The reaction Ru(PhEt)(Et-chd·H)* + H2 → Ru(Et-chd·H)(H2)* + PhEt (with further changes of bonds) on amorphous HfO2 with 6.7 OH per nm², carrying the product of O-H* + Ru(PhEt)(Et-chd) → O-Ru(PhEt)(Et-chd·H)* (1.19 nm² cell, gas at 10 Pa) was studied in transition-state theory on ωB97M-V//r2SCAN+rVV10 (remark: not checked against measurements; a lower path may exist; one patch of a glass that a learned potential made; the precursor's own reaction is doubtful; the saddle covers only part of the step; with estimated vibrations), where its log10 of the forward rate constant from the adsorbed state (s⁻¹) at 250 °C equals -2.4.
The reaction O-H* + RuCpEt(CO)2 → O-RuEt(CO)2* + CpH (RuCpEt(CO)2 = dicarbonyl(cyclopentadienyl)(ethyl)ruthenium) at a full inhibitor layer of acetic acid (bound by AcOH + OH* → C2H3O2* + H2O; 3.4 per nm²) on a-SiO₂ with an OH site density of 4.1 sites/nm² (supercell area 1.45 nm², p_gas = 10 Pa) was studied in transition-state theory on ωB97M-V//r2SCAN+rVV10 (remark: not checked against measurements; one patch of a glass that a learned potential made; the slab has a lower form; with estimated vibrations), where its Arrhenius activation energy for reaction from the adsorbed state (250 °C) equals 2.57 eV, its log10 of the forward rate constant from the adsorbed state (s⁻¹) at 250 °C equals -12.8, its log10 k_r (reverse reaction, k_r in s⁻¹) at 250 °C equals 1.0, its log10 k_des (k_des in s⁻¹) for the gaseous product at 250 °C equals 12.9 and its log10 of the reaction probability per surface collision at 250 °C equals -24.2.
Within optB88-vdW//r2SCAN+rVV10, the reaction Ru(EtCp)2 → Ru(EtCp)* + EtCp* (Ru(EtCp)2 = bis(ethylcyclopentadienyl)ruthenium) at a full inhibitor layer of (dimethylamino)dimethyl(octyl)silane (bound by SiMe2(nOct)(NMe2) → SiC12H28N* + ½ H2; 1.3 per nm²) on bare Cu(111) surface (simulation cell cross-section 1.48 nm²) (remark: not checked against measurements; a surface atom is drawn up, over an unknown barrier; from a constrained structure, not a true saddle) is found to have a saddle-point energy relative to the isolated reactants of 2.49 eV and an activation barrier from the adsorbed state of 3.46 eV.
The reaction [C3H5O]* + Hf(NMe2)4 → NMe2* + [C3H5O]Hf(NMe2)3* (Hf(NMe2)4 = tetrakis(dimethylamido)hafnium) at a full inhibitor layer of acetone (bound by acetone → C3H5O* + ½ H2; 4.7 per nm²), less one molecule per cell, on bare W(110) surface (supercell area 1.48 nm², p_gas = 10 Pa) was studied in transition-state theory on optB88-vdW//r2SCAN+rVV10 (remark: not checked against measurements; an unconfirmed saddle; with estimated vibrations), where its log10 of the forward rate constant from the adsorbed state (s⁻¹) at 250 °C equals -7.1.
The reaction CHO2* + H2 → HCOOH + H* at a full inhibitor layer of HCOOH (bound by HCOOH → CHO2* + ½ H2; 5.6 per nm²) on bare TiN(100) (1.78 nm² cell) was studied in r2SCAN+rVV10, where its H–O separation at the saddle point for the bond that forms equals 1.05 angstrom, its H-H distance at the transition state, for a bond that the reaction breaks equals 1.30 angstrom, its shorter of the two scissile oxygen–titanium bond distances at the transition state equals 2.17 angstrom, its oxygen–titanium distance in the transition state for the longer of the two such bonds broken in the reaction equals 3.47 angstrom, its lower limit on the imaginary-mode wavenumber at the TS equals 150 cm-1 and its ZPE(TS) − ZPE(separated reactants) equals 0.14 eV.
Within transition-state theory on rev-vdW-DF2//r2SCAN+rVV10, bis(ethylcyclopentadienyl)ruthenium adsorbed on a full inhibitor layer of hexanethiol (bound by HexSH → C6H13S* + ½ H2; 5.7 per nm²), less one molecule per cell, on bare Ru(0001) surface (supercell area 1.57 nm², p_gas = 10 Pa) (remark: not checked against measurements; with estimated vibrations) is found to have a log10 of the equilibrium site occupancy (fraction of sites) by the intact molecule at 250 °C, neglecting reactions of -9.7.